Simulation summary

According to r2SCAN+rVV10, potassium nickel telluride (K₂NiTe₂) (space group No. 71) has a density ρ of 4.27 g/cc, a formation energy ΔEcp relative to the most competing phases of 36 meV atom⁻¹ and an energy of cohesion of 3.14 eV atom⁻¹.
According to r2SCAN+rVV10, VCl2 (space group Pmmn) has an average volume per atom of 21 Å^3/atom.